Calculated properties

* bare Ru(0001), ordered monolayer of the sulfonic acid C10H5F17O3S (R-SO3H → RSO3* + ½ H2, R = 1H,1H,2H,2H-perfluorodecyl), 3.17 molecules per nm², 2 per cell: rev-vdW-DF2 number of gauche torsions along the tails, Ng 0 per cell, average number of bonds to the surface 3 per molecule, mean bond length between adsorbate O and surface Ru 2.23 Å
* amorphous HfO2 on monolayer WSe2, W atom (bonded to 1 H at 1.86 Å and 5 Se at 2.50 to 2.53 Å; bonded to the added H; 3.1 Å into the monolayer WSe2 from the other interface) at a Se vacancy with added 2 H (charge -1; spin moment 1 μB; 2.0 Å into the monolayer WSe2 from the interface) in a stack: r2SCAN ΔSCF on HSE06+D3(BJ) geometries (remark: atoms' shifts narrowly missed their lab check; one small model of the interface; the mean of any spin-split line) defect-induced shift in the W 4f binding energy of the same atom -0.59 eV